Simulation summary

With rev-vdW-DF2, we obtain for the band of the Si-O stretch of OH bonded to Si (mixed with the bend of OH bonded to Si; motion of the slab's own bonds; 6 modes per cell) at the reacting site before the step Ru(chd)(CO)3 → Ru(chd)(CO)2* + CO (chd = 1,3-cyclohexadiene) on SiO2(101) (α-cristobalite, 4.9 single silanols/nm²) (1.6 nm² cell) (remark: not checked against measurements) an infrared intensity (per cell, field normal to the surface) of 400 km/mol.